Computed values

Sc5Bi4Se (R-3m) | r2SCAN+rVV10 | weighted surface energy of the Wulff shape: 0.663 J/m² | flatness of the equilibrium crystal shape: 1 | elongation of the equilibrium crystal habit: 1 | Wulff shape sphericity Ψ: 0.82 | formation energy of a 5-nanometer particle: -0.880 eV/atom
BaY2F8 (C2/m) | DFT-r2SCAN | weighted surface energy of the Wulff shape: 0.633 J/m² | dominant facet family's share of the equilibrium crystal shape (ECS) area: 27 % | flatness of the equilibrium crystal shape: 1.07 | elongation of the equilibrium crystal habit: 1.03 | Wulff shape sphericity Ψ: 0.91 | formation energy of a 5-nanometer particle: -4.360 eV/atom